## SrGaH4I [C2/m]
r2SCAN results
volume: 18.7 Å³ per atom

## K2TiP2 [Ibam]
r2SCAN+rVV10 results
volume: 28.7 Å³ per atom

## Cu2GaSnTe4 [I-42m]
r2SCAN+rVV10 results
volume: 29.2 Å³ per atom

## HfFe2Pd8 [C2/m]
r2SCAN results
volume: 14.9 Å³ per atom